Calculated properties

In on Si's site near the interface of amorphous SiO2 on amorphous InGaZnO4, 1.4 Å into the amorphous SiO2 from interface 1, at a site bonded to 4 O; HSE06 hybrid DFT (remark: one site in one model); total spin magnetization in charge state 0 1 μB; shortest interatomic distance from the In atom to a bonded neighbour, O, charge state 0 1.938 Å; Q(In) from IAO analysis, charge state 0 1.28 e; largest atomic Hirshfeld spin population, on O, charge state 0 0.54 μB
an O vacancy with added 2 H near the interface of Al2O3 on Al0.25Ga0.75N(0001), 0.8 Å into the amorphous Al2O3 from interface 1, the Ga face, (0001), of Al0.25Ga0.75N against Al2O3; HSE06 hybrid DFT (remark: one site in one model); total spin magnetization in charge state +2 0.00 μB
carbon on an outer N site in a free-standing WSi2N4 monolayer; HSE06 hybrid DFT (remark: such sites, shapes and spins missed their lab check); total spin moment, charge state -1 0.0 μB; nearest-neighbour C–Si distance in charge state -1 1.76 Å; Bader charge of the C atom in charge state -1 -2.84 e
O_i near the a-Al2O3/a-SiO2 interface, 0.5 Å from interface 2 on the a-Al2O3 side, q = +1: 1 O + 1 Si neighbours, q = -2: 1 Al + 1 Si neighbours; HSE06 hybrid DFT (remark: one site in one model; the defect moves or rebonds away from this site); total spin magnetization in charge state -2 0.00 μB; shortest interatomic distance from the O atom to a bonded neighbour, Si, charge state -2 1.573 Å; Q(O) from IAO analysis, charge state -2 -0.94 e
interstitial C defect in the near-interface region of a SiO2/4H-SiC(1-100) stack, 1.0 Å into the amorphous SiO2 from interface 2, bonded to 1 C + 1 O at charge +2, bonded to 1 C + 1 O + 1 Si at charge -2; HSE06 hybrid DFT (remark: one site in one model); total spin magnetization in charge state -2 0.00 μB; shortest interatomic distance from the C atom to a bonded neighbour, O, charge state -2 1.393 Å; Q(C) from IAO analysis, charge state -2 -0.41 e
O vacancy plus N close to the interface between orthorhombic-phase Hf0.5Zr0.5O2(100) and amorphous Al2O3, distance from interface 1 into the amorphous Al2O3: 0.7 Å; HSE06 hybrid DFT (remark: one site in one model; the passivant doesn't stay bonded at the defect); total spin magnetization in charge state +5 0.00 μB; shortest interatomic distance from the N atom to a bonded neighbour, O, charge state +5 1.211 Å; Q(N) from IAO analysis, charge state +5 0.37 e
complex of fluorine with a Si dangling bond (back-bonded to 2 Si + 1 O) in the near-interface region of HfSiO4 on Si(001), 0.6 Å inside the Si from interface 2, where its bottom (001) surface meets HfSiO4; HSE06 hybrid DFT (remark: one site in one model); total spin magnetization in charge state 0 0.00 μB; shortest interatomic distance from the F atom to a bonded neighbour, Si, charge state 0 1.601 Å; Q(F) from IAO analysis, charge state 0 -0.54 e
O interstitial near where Al2O3 meets the (0001) face of GaN, d = 3.8 Å into a-Al2O3 from interface 1 (GaN Ga face (0001) / Al2O3), 2×Al + 1×O in the 0 state, 3×Al in the -2 state; HSE06 hybrid DFT (remark: one site in one model); total spin magnetization in charge state 0 0.00 μB; O–O bond length, the shortest bond of the O atom, in charge state 0 1.450 Å; Q(O) from IAO analysis, charge state 0 -0.43 e
a Ga vacancy near the interface of pseudomorphic Al0.5Ga0.5N on GaN(0001), 4.1 Å into the Al0.5Ga0.5N from interface 1, the Ga face, (0001), of GaN against Al0.5Ga0.5N, at a site bonded to 4 N; HSE06 hybrid DFT (remark: one site in one model; the defect moves or rebonds away from this site); total spin magnetization in charge state +2 1 μB; d(N–N), shortest across the vacancy in the +2 charge state 1.43 Å; largest atomic Hirshfeld spin population, on N, charge state +2 0.59 μB
O vacancy with 2 N in place of 2 O beside it near the interface of amorphous HfO2 on monolayer MoS2, distance from interface 1 into the amorphous HfO2: 1.1 Å; HSE06+D3(BJ) (remark: one site in one model; involves a charge at which two N have bonded as N2 or its anion; the defect moves or rebonds away from this site); total spin magnetization in charge state +6 0.00 μB
interstitial H near the interface of SiO2 on relaxed Si0.25Ge0.75(001), 1.8 Å into the Si0.25Ge0.75 from interface 2, bonded to 1 Ge + 1 Si at charge +1, bonded to 1 Si at charge -1; HSE06 hybrid DFT (remark: one site in one model); total spin magnetization in charge state +1 0.00 μB; shortest interatomic distance from the H atom to a bonded neighbour, Si, charge state +1 1.626 Å; Q(H) from IAO analysis, charge state +1 -0.13 e
an O vacancy with added S near the interface of amorphous La2O3 on amorphous SiO2, 1.8 Å into the amorphous La2O3 from interface 1; HSE06 hybrid DFT (remark: one site in one model; the defect moves or rebonds away from this site; its depth differs with its charge); total spin magnetization in charge state 0 0.00 μB; shortest interatomic distance from the S atom to a bonded neighbour, La, charge state 0 2.976 Å; Q(S) from IAO analysis, charge state 0 -0.66 e
one N atom on free-standing h-BN monolayer with a V2 divacancy, saddle-point configuration for penetration; HSE06-D3(BJ) on r2SCAN+rVV10 geometries (remark: bonds of the sheet break open; the top is no saddle, but the path's highest minimum; changing places with one of the sheet's atoms may be far easier); total m_spin 1 μB; magnitude of the strongest oppositely oriented atomic moment, PAW-sphere integration 0.57 μB; largest absolute atomic moment inside the PAW augmentation sphere 0.62 μB; calculated E_gap(Γ) for a sheet supercell of 70 atoms 2.15 eV
an O vacancy with added N near the interface of Si4O5N2 on Si(001), 0.3 Å into the amorphous Si4O5N2 from interface 1; HSE06 hybrid DFT (remark: one site in one model); total spin magnetization in charge state 0 1 μB; shortest interatomic distance from the N atom to a bonded neighbour, Si, charge state 0 1.660 Å; Q(N) from IAO analysis, charge state 0 -0.92 e; largest atomic Hirshfeld spin population, on N, charge state 0 0.48 μB
interfacial Al dangling bond backed by three N, with H added, in Si3N4 on the polar faces of Al0.25Ga0.75N, Al0.25Ga0.75N side of interface 1 with Si3N4 (Al0.25Ga0.75N(0001), metal polarity), distance 0.7 Å; HSE06 hybrid DFT (remark: one site in one model); total spin magnetization in charge state 0 0.00 μB
interstitial Ga near the interface of amorphous Al2O3 on amorphous InGaZn4O7, 4.6 Å into the amorphous Al2O3 from interface 2, bonded to 4 O at charge +3, bonded to 1 O at charge +1; HSE06 hybrid DFT (remark: one site in one model); total spin magnetization in charge state +1 0.00 μB; shortest interatomic distance from the Ga atom to a bonded neighbour, O, charge state +1 2.074 Å; Q(Ga) from IAO analysis, charge state +1 0.53 e
O interstitial near where Al2SiO5 meets the (0001) face of GaN, 0.4 Å into the amorphous Al2SiO5 from interface 2, the N face, (000-1), of GaN against Al2SiO5, bonded to 1 H + 1 N at charge 0, bonded to 2 Al at charge -2; HSE06 hybrid DFT (remark: one site in one model; the defect moves or rebonds away from this site); total spin magnetization in charge state 0 0.00 μB; shortest interatomic distance from the O atom to a bonded neighbour, H, charge state 0 0.983 Å; Q(O) from IAO analysis, charge state 0 -0.45 e
an O vacancy with added 2 F near the interface of monoclinic HfO2(001) on amorphous SiO2, 0.6 Å into the amorphous SiO2 from interface 1; HSE06 hybrid DFT (remark: one site in one model); total spin magnetization in charge state +1 1 μB; largest atomic Hirshfeld spin population, on O, charge state +1 0.53 μB
H interstitial near where Si3N4 meets the (1-100) face of GaN, 4.6 Å inside a-Si3N4 from interface 2, coordinated by 1 N (q = +1) or 1 Si (q = -1); HSE06 hybrid DFT (remark: one site in one model); total spin magnetization in charge state 0 1 μB; shortest interatomic distance from the H atom to a bonded neighbour, Si, charge state 0 1.788 Å; Q(H) from IAO analysis, charge state 0 0.01 e; largest atomic Hirshfeld spin population, on H, charge state 0 0.35 μB